We ran r2SCAN+rVV10 on RbPt2Se3 (R-3m) and found that its shortest Pt–Se distance is 2.45 Å and its shortest Rb–Pt distance is 3.41 Å. We ran DFT (r2SCAN) on Gd₂O₁₅W₄ (P2₁/c) and found that its shortest W–O distance is 1.76 Å and its shortest Gd–O distance is 2.30 Å.